First-principles data

the Si-terminated IrSi(011) slab with one Mo atom substituted for Si in its uppermost atomic plane (c > a > b cell setting) was studied in RPBE on rescaled rev-vdW-DF2 geometries (remark: the same calculation in rev-vdW-DF2 missed its lab check on pure metals; reference state: a whole plane shifted sideways, so it may depend on the slab's size), where its segregation energy relative to the equivalent site 4.5 Å below the surface (negative if this site is favored) equals 0.51 eV. the transformation of surface-bound Cp into surface-bound CHCHCHCHCH on Ir(111) was studied in RPBE//rev-vdW-DF2 (remark: not checked against measurements), where its Δ_rE for separately adsorbed species equals 0.19 eV. a substitutional chlorine impurity (Cl_O) in amorphous In-Ga-Zn-O of composition In:Ga:Zn = 1:1:2 (where the host O atom was bonded to Zn at 1.93, 2.01 and 2.11 Å and to In at 2.08 Å) was studied in HSE (remark: a learned potential made the glass; not checked against measurements; one site in one model; the ion has left its site, so it's more like an interstitial near a neutral vacancy), where its (+1/−1) CTL below the CBM equals -0.30 eV. NH3 adlayer on the Ru/Si-terminated RuSi(110) surface (CsCl structure) (periodic surface cell of 0.97 square nanometres) was studied in rev-vdW-DF2, where its work function at an adsorbate density of 8.2 nm⁻² equals 2.44 eV and its Δq_Bader per adsorbate (mean, negative for electron gain) at 8.2 nm⁻² equals -0.06 e. The etch step (*N)3Si(NH2) + HF(g) + NH3(g) → (*N)3SiF + NH3(g) + NH3(g) (HF replacing NH2, with NH3 as the proton's relay) on NH2/NH-terminated a-Si3N4 (4.3 NH2 nm⁻², 4.3 NH nm⁻²) (reaction site: Si, initial bonds to N: 1.72, 1.75, 1.77 and 1.77 Å, bond broken: 1.72 Å, cell area: 1.16 nm²) was studied in RPBE//r²SCAN+rVV10 (remark: not checked against measurements; a lower adsorbed state, with the proton already passed, may exist; a proton is already shared or passed in the adsorbed state; one patch of a glass that a learned potential made; one site of one small amorphous model; the surface is metastable, as it has a lower form), where its coadsorption energy E_coads of both reactant molecules (negative = bound) equals -0.55 eV. An In atom (bonded to 4 O at 2.00 to 2.11 Å) (the higher in coupling of 2 such) in a-InGaZnO (In:Ga:Zn = 2:1:2) (pristine structure from quench run 1) was studied in r²SCAN (remark: such values missed their lab check, which had only other elements; a learned potential made the glass), where its nuclear quadrupole interaction constant C_Q(¹¹⁵In) equals -190 MHz and its asymmetry parameter η of the electric field gradient tensor equals 0.79. Within a collision-limit estimate on r²SCAN-D4//PBE0-D3(BJ), the gas-phase reaction Mn(iPrCp)2 → Mn(iPrCp) + iPrCp (remark: not checked against measurements; the functionals disagree widely; a ground state's spin is unsure) is found to have an upper bound on log10(k∞/s⁻¹) at 200 °C of -9.5, an upper bound on log10(k∞/s⁻¹) at 300 °C of -3.8 and an upper bound on log10(k∞/s⁻¹) at 400 °C of 0.2. Ge on N's site at the prismatic stacking fault on (11-20) in AlN (P63mc) (with a shift of 1/2[1-101], charge -1) was studied in PBEsol on r²SCAN geometries (remark: not checked against measurements), where its segregation energy at the site closest to the fault plane (negative = bound) equals -1.268 eV. the gas-phase reaction BBr3 → BBr2 + Br was studied in PBE0-D3(BJ), where its B-L bond length in the reactant (L = leaving ligand, bound through Br) equals 1.894 angstrom, its Wiberg-Mayer bond order to the leaving group (total) equals 1.24, its relaxed force constant of the dissociating bond equals 291 N/m, its net Bader charge on the leaving group in the reactant equals -0.56 e and its electronic dissociation energy to unrelaxed fragments equals 426 kJ/mol. CH3CH2CHC adsorbed on the Ni/Si-terminated NiSi(111) surface was studied in rev-vdW-DF2, where its sum of net atomic Bader charges over the adsorbate equals -2.00 e, its ΔΦ (after minus before adsorption) at one adsorbate per 1.16 nm² equals -0.30 eV and its maximum harmonic vibrational wavenumber of the adsorbate equals 3014 1/cm. Within r²SCAN+rVV10//rev-vdW-DF2, SiI4 adsorbed on Si-terminated Mo5Si3(110) (remark: the same calculation in rev-vdW-DF2 missed its lab check on binding energies) is found to have a G_ads (harmonic), 10 Pa, 200 °C of -1.28 eV, a G_ads (harmonic), 10 Pa, 300 °C of -1.01 eV and a G_ads (harmonic), 10 Pa, 400 °C of -0.74 eV. the Cu monomer on W(110) with a quarter of the first-layer atoms replaced by Al was studied in transition-state theory on r²SCAN+rVV10 (remark: not checked against measurements; the added element's arrangement is assumed), where its hopping rate per path in the easiest direction at 25 °C equals 5000 s⁻¹, its hopping rate per path in the easiest direction at 100 °C equals 250000 s⁻¹, its hopping rate per path in the easiest direction at 250 °C equals 2.2e+07 s⁻¹ and its hopping rate per path in the easiest direction at 400 °C equals 2.6e+08 s⁻¹. An O atom (bonded to 1 In and 3 Zn; 2.93 Å from the defect) at interstitial H (charge -1; as H on metal; nearest metals Zn at 1.6 Å, Zn at 1.7 Å, Zn at 2.6 Å, Zn at 2.6 Å and Zn at 2.8 Å) in amorphous In-Zn oxide (In:Zn = 1:3) was studied in r²SCAN (remark: such values missed their lab check; a learned potential made the glass; usually not the lowest form at this charge; includes a lasting rearrangement of the glass), where its ¹⁷O quadrupole coupling constant (C_Q) equals -1.67 MHz and its asymmetry parameter η of the electric field gradient tensor equals 0.35. an isolated neutral Zn–Hf atom pair (lowest electronic state found, relative to the separated-atom limit) was studied in scalar-relativistic CCSD(T) (remark: not checked against measurements; lacks spin-orbit coupling, which matters here; less sure, as one determinant describes the pair poorly), where its interatomic potential energy U(r) at r = 1.8 Å equals 5.994 eV, its interatomic potential energy U(r) at r = 2 Å equals 2.653 eV and its interatomic potential energy U(r) at r = 2.2 Å equals 0.952 eV. gaseous HfCp(OMe)2⁻ (singlet, anion of: (cyclopentadienyl)dimethoxohafnium) was studied in ωB97X-D3(BJ) (remark: more diffuse functions might bind the anion more; the ion is at best metastable), where its Hirshfeld partial charge on hafnium equals 0.21 e, its charge on the Cp moiety from Hirshfeld population analysis equals -0.49 e and its Hirshfeld charge per OMe ligand equals -0.35 e. Within r²SCAN+rVV10, the added Ni atom (originally bonded to 4 Cl) carrying 2 py (py = pyridine) on NiCl2(10-14) with a single NiCl2 unit added (in-plane supercell area: 1.44 nm2) is found to have a Bader atomic charge of Ni of 1.15 e, a sum of the Bader charges of the ligands of 0.23 e, an outward relaxation of the Ni atom of 0.86 angstrom, a d_min(Ni–surface) of 2.32 angstrom and a CN of Ni to the surface (remaining bonds, excluding ligands) of 3. Within transition-state theory on optB88-vdW//r²SCAN+rVV10, the reaction [C2H3O2]* + TiCl4 → Cl* + [C2H3O2]TiCl3* at a full inhibitor layer of acetic acid (bound by AcOH → C2H3O2* + ½ H2; 5.6 per nm²) on clean TiN (100) facet (1.78 nm² periodic slab, gas held at 10 Pa) (remark: not checked against measurements; an unconfirmed saddle; the adsorbed precursor is ionized, so this holds only at about one per cell; with estimated vibrations) is found to have an Arrhenius activation energy for reaction from the adsorbed state (250 °C) of 0.53 eV, a log10 of the forward rate constant from the adsorbed state (s⁻¹) at 250 °C of 6.0 and a log10 of the site-normalised forward rate (s⁻¹) at 250 °C, reverse step neglected of 0.2. Within PBE0-D3(BJ)//ωB97X-D3(BJ), gaseous Si(NH2)(OMe)2 (name: amidodimethoxosilicon) (remark: not checked against measurements) is found to have an IP_vert of 7.61 eV, an adiabatic IE of 5.90 eV, a vertical electron affinity EA_v of 0.28 eV, an EA_ad of 1.08 eV and an anion VDE of 1.96 eV. An O atom (bonded to 3 Ga; 3.08 Å from the defect) at an O vacancy (charge 0; the missing O was bonded to 1 In, 1 Ga and 1 Zn; nearest metals Zn at 1.7 Å, In at 2.0 Å, Ga at 2.6 Å, Zn at 3.2 Å and Ga at 3.6 Å) in amorphous In-Ga-Zn oxide (In:Ga:Zn = 1:3:2) was studied in HSE06 on r²SCAN geometries (remark: such values missed their lab check; a learned potential made the glass), where its ¹⁷O quadrupole coupling constant (C_Q) equals 5.73 MHz. the reaction MoH2(EtCp)2* + O* → MoH2(cyclo[C(CHCH3)CHCHCHCH])(EtCp)* + OH* on Mo(110) was studied in harmonic transition-state theory on optB88-vdW//rev-vdW-DF2 (remark: the same calculation in rev-vdW-DF2 missed its lab check on barriers), where its log10 k_fwd (s⁻¹ per site, unit coverages) at 200 °C equals -1.6, its log10 k_fwd (s⁻¹ per site, unit coverages) at 300 °C equals 0.9, its log10 k_fwd (s⁻¹ per site, unit coverages) at 400 °C equals 2.6 and its 300 °C reverse rate constant per site at unit coverages, log10(k/s⁻¹) equals 5.0. The reaction O-H* + Ru(EtCp)2 → O-Ru(EtCp)* + EtCpH (Ru(EtCp)2 = bis(ethylcyclopentadienyl)ruthenium) at a full inhibitor layer of benzoic acid (bound by PhCOOH + OH* → C7H5O2* + H2O; 0.7 per nm²) on methylated amorphous SiO2 (a model of SiOCH), with 2.8 Si-CH3 and 1.4 OH per nm² (1.45 nm² cell, gas at 10 Pa) was studied in transition-state theory on ωB97M-V//r²SCAN+rVV10 (remark: not checked against measurements; an unconfirmed saddle; one patch of a glass that a learned potential made; the separated products may be too high; the slab may have a lower form; with estimated vibrations), where its common logarithm of the net per-site reaction rate in s⁻¹ at 150 °C, competition from other reactions ignored equals -24.1, its common logarithm of the net per-site reaction rate in s⁻¹ at 250 °C, competition from other reactions ignored equals -19.3 and its common logarithm of the net per-site reaction rate in s⁻¹ at 350 °C, competition from other reactions ignored equals -16.3. An inhibitor layer of bis(dimethylamino)dimethylsilane (bound by SiMe2(NMe2)2 + H* → SiC4H12N* + C2H7N) on amorphous HfO2 with 6.7 OH per nm² (1.19 nm² cell) was studied in HSE06-D3(BJ)//r²SCAN+rVV10 (remark: r2SCAN+rVV10 missed its lab check on layers' densities and losses; one patch of a glass that a learned potential made; sensitive to the site), where its reaction energy per additional molecule on increasing the coverage from 0 to 0.8 nm⁻² equals -1.47 eV. Within PBE0-D3(BJ)//ωB97X-D3(BJ), the reaction HfF4(CO)(g) + e⁻ → HfF4⁻(g) + CO(g) (remark: not checked against measurements) is found to have a thermodynamic energy threshold E_thr at 0 K of -0.11 eV. Within GGA-PBEsol, Cu on Al's site in IrAl (Pm-3m) (remark: not checked against measurements) is found to have an E_f − E_f,min for Cu sites, Ir-rich limit bounded by zero native defect formation energy of 0.00 eV, an E_f − E_f,min for Cu sites, Al-rich limit bounded by zero native defect formation energy of 0.00 eV and an E_f − E_f,min for Cu sites at mid-range chemical potentials of 0.00 eV.